Relaxed structures from a DFT study of an ordered monolayer of the carboxylic acid C5H10O2 (R-COOH → RCOO* + H*, R = butyl, H* on a surface anion) on bare anatase TiO2(101)

They can include metastable forms, forms that only their symmetry keeps from distorting, and reference structures, such as a clean host or a free molecule. Many lattices were held, and may come from another functional. Learned potentials proposed many of the starting structures, and made any amorphous part.

A slab (10 C, 20 H, 52 O and 24 Ti atoms), relaxed in rev-vdW-DF2 with the first 18 atoms held:
106
Lattice="-5.6626 -5.1237 0 5.6626 -5.1237 0 0 0 42" pbc="T T F"
O -0.002 -8.722 1
O -1.889 -3.598 1
O 1.886 -3.598 1
O -1.889 -6.62 1.66
O 1.886 -6.62 1.66
O -0.002 -1.496 1.66
Ti -0.001 -7.128 1.878
Ti -1.889 -2.004 1.878
Ti 1.886 -2.004 1.878
Ti -0.002 -9.903 2.408
O -3.777 -5.164 2.402
O -0.002 -5.164 2.402
O 3.773 -5.164 2.402
Ti -1.89 -4.779 2.408
Ti 1.885 -4.779 2.408
O -0.001 -8.077 3.378
O -1.889 -2.953 3.378
O 1.886 -2.953 3.378
O -1.893 -5.213 4.481
O 1.885 -5.21 4.483
O 0 -0.09 4.48
Ti -0.005 -8.592 5.321
Ti -1.889 -3.469 5.322
Ti 1.885 -3.478 5.325
O -1.891 -8.175 5.394
O 1.884 -8.179 5.401
O -0.002 -3.051 5.394
O -3.778 -6.678 5.989
O -0.005 -6.681 5.981
O 3.774 -6.681 5.979
Ti -1.892 -6.312 6.073
Ti 1.885 -6.317 6.084
Ti -0.001 -1.19 6.07
O -0.017 -9.614 6.885
O -1.877 -4.49 6.886
O 1.885 -4.484 6.896
O 1.886 -6.692 8.027
O -1.894 -6.689 8.055
O -0.001 -1.566 8.053
Ti -0.003 -10.002 8.81
Ti -1.891 -4.878 8.816
Ti 1.884 -4.902 8.828
O -3.778 -4.505 8.908
O 0.004 -4.481 8.946
O 3.765 -4.483 8.95
O -0.001 -8.131 9.507
O -1.893 -3.006 9.511
O 1.885 -3.017 9.609
Ti -1.891 -7.751 9.67
Ti 1.883 -7.774 9.663
Ti -0.003 -2.626 9.669
O 1.877 -5.977 10.39
O -1.902 -5.894 10.432
O 0.01 -0.772 10.429
O 1.884 -8.171 11.602
O -1.763 -8.059 11.612
O -0.126 -2.936 11.613
Ti 1.883 -6.331 12.344
Ti -1.914 -6.196 12.348
Ti 0.02 -1.069 12.342
O -3.779 -5.867 12.48
O -0.007 -5.891 12.515
O 3.773 -5.887 12.493
O 1.883 -4.332 12.668
Ti 0.06 -4.021 13.161
Ti 3.713 -4.028 13.156
O -0.03 -9.547 13.258
O -1.864 -4.425 13.26
Ti -3.775 -3.914 13.366
O 1.885 -7.319 13.933
O -1.975 -7.345 13.971
O 0.048 -2.213 13.97
H -2.634 -7.122 14.704
H 0.693 -2.002 14.713
O 3.035 -4.563 15.006
O 0.762 -4.506 15.016
O -3.785 -4.587 15.289
C 1.897 -4.715 15.574
O -3.787 -6.779 15.798
H -0.607 -6.18 16.081
C -3.81 -5.55 16.132
H 1.62 -7.264 16.497
H -0.624 -8.612 16.698
C 1.894 -5.172 17.008
C -0.319 -6.495 17.097
C 1.204 -6.533 17.212
H -0.455 -1.576 17.154
H -2.054 -7.791 17.338
H 2.937 -5.211 17.347
C -0.959 -7.843 17.413
C -3.834 -5.196 17.604
H 1.367 -4.396 17.594
H -4.335 -4.225 17.719
H -0.705 -5.721 17.788
H -2.777 -5.03 17.887
H 1.476 -6.883 18.226
C -0.297 -1.348 18.224
H -0.7 -8.179 18.433
H 4.837 -5.523 18.423
H 1.73 -2.099 18.352
C 1.196 -1.144 18.494
H -0.414 -3.428 18.871
H -1.979 -2.585 18.872
C -0.904 -2.461 19.076
H -4.321 -5.979 19.551
H -0.787 -2.251 20.152
